DFT results

| formula | symmetry | system | method | result | experiment |
|---|---|---|---|---|---|
| rhombohedral Ir1 O3 Sc1 | R-3, rhombohedral | - | r2SCAN | mass density 8.39 g cm⁻³; formation energy ΔE_cp relative to the most competing phases 214 meV atom⁻¹; atomisation energy per atom 6.08 eV atom⁻¹ | - |
| triclinic La8 N16 Sr1 Zr7(103) surface | P-1, triclinic | - | r2SCAN | γ_surf 0.87 J/m2 | - |
| monoclinic Cu1 O12 Sr4 Ta3 | P2_1/c, monoclinic | - | r2SCAN | E_form -3.03 eV atom⁻¹ | - |
| triclinic O4 Pb1 Sn1 Zn4 | P1, triclinic | - | r2SCAN+rVV10 | average volume per atom 15.3 Å^3/atom | - |
| triclinic As6 Cr1 Gd1 In16 Se36 | P1, triclinic | - | r2SCAN+rVV10 | bulk modulus B_0 27 GPa | - |
| monoclinic In4 N2 O11 | P2/c, monoclinic | - | rev-vdW-DF2 | mass density 4.86 g cm⁻³ | - |
| tetragonal Mg2 O3 Zn1 | I4/mmm, tetragonal | H_i | the study of a defect (r2SCAN, against HSE06's band edges, with one trapped carrier's self-interaction removed) | defect formation energy for a midgap Fermi level, minimized over the allowed atomic chemical potentials 1.92 eV | - |
| rhombohedral Pt1 Te8 | R-3, rhombohedral | - | r2SCAN+rVV10 | average volume per atom 28.9 Å^3/atom | - |
| triclinic Ba4 Mo3 O15 Se1 | P1, triclinic | - | r2SCAN | self-trapped hole (STH) binding energy 1.00 eV; depth of the in-gap state of the self-trapped hole 2.17 eV | - |
| B2SeS | P21/m | start: r²SCAN | G0W0 from r2SCAN | minimum direct G0W0 band gap (r2SCAN starting point) 4.08 eV; energy of the minimum direct gap above E_g in r²SCAN-based G₀W₀ 0.07 eV | - |
| hexagonal Cd1 Na2(21-30) surface | P6_3/mmc, hexagonal | - | r2SCAN+rVV10 | γ_surf 0.23 J/m2 | - |
| NiO | P63mc | - | r2SCAN | calculated E_g 0.31 eV | NiO (Fm-3m): band gap = 4.2 eV (probably from optical gap) |
| monoclinic Nb1 O6 Rb3 Sr2 | C2/m, monoclinic | - | a fit to the RPA's screening (on r2SCAN's bands) | range-separation parameter μ 1.37 Å⁻¹ | - |
| hexagonal Ag2 Al3 Ba1 | P6/mmm, hexagonal | - | r2SCAN | net spin moment 0.00 Bohr magnetons per atom | - |
| LiGaSiO4 | Imma | - | HSE06 | calculated direct band gap 6.35 eV | - |
| triclinic Al2 Mg1 O6 Pt1 | P-1, triclinic | - | r2SCAN | bulk modulus B_0 218 GPa | - |